DFT results

compound, symmetry, functional, result
Cu5PdNi2, I4/mmm, GGA-PBEsol, "c33 230.7 GPa; c44 105.6 GPa; Poisson's ratio (Hill) 0.343; speed of sound (longitudinal, polycrystalline) 5.316 km s⁻¹; S-wave velocity of the polycrystalline material 2.600 km s⁻¹; elastic Debye temperature θD 385.3 K"
Ca2Ni3CuSiGe, P3m1, r²SCAN, "c33 117.0 GPa; c44 20.72 GPa; Poisson's ratio (Hill) 0.274; speed of sound (longitudinal, polycrystalline) 5.295 km s⁻¹; S-wave velocity of the polycrystalline material 2.955 km s⁻¹; elastic Debye temperature θD 378.4 K"
SrPbZn2O2S2, P3m1, rev-vdW-DF2, c33 97.04 GPa; c44 30.62 GPa; Poisson's ratio (Hill) 0.313
NiSe2, P6_3mc, HSE06+D3(BJ), c33 77.86 GPa; c44 14.69 GPa; Poisson's ratio (Hill) 0.325
TaPt6Sn, P4/mmm, r²SCAN, "c33 317.9 GPa; c44 56.50 GPa; Poisson's ratio (Hill) 0.363; speed of sound (longitudinal, polycrystalline) 4.173 km s⁻¹; S-wave velocity of the polycrystalline material 1.934 km s⁻¹; elastic Debye temperature θD 257.2 K"
FeRh2Ga3, P4/mmm, GGA-PBEsol, "c33 327.1 GPa; c44 102.4 GPa; Poisson's ratio (Hill) 0.302; speed of sound (longitudinal, polycrystalline) 5.758 km s⁻¹; S-wave velocity of the polycrystalline material 3.066 km s⁻¹; elastic Debye temperature θD 436.4 K"
LaPdAl5, P4/mmm, r²SCAN, "c33 187.3 GPa; c44 50.70 GPa; Poisson's ratio (Hill) 0.219; speed of sound (longitudinal, polycrystalline) 5.935 km s⁻¹; S-wave velocity of the polycrystalline material 3.560 km s⁻¹; elastic Debye temperature θD 435.2 K"
V3Ag2, I4/mmm, GGA-PBEsol, "c33 167.6 GPa; c44 64.77 GPa; Poisson's ratio (Hill) 0.350; speed of sound (longitudinal, polycrystalline) 5.151 km s⁻¹; S-wave velocity of the polycrystalline material 2.477 km s⁻¹; elastic Debye temperature θD 340.1 K"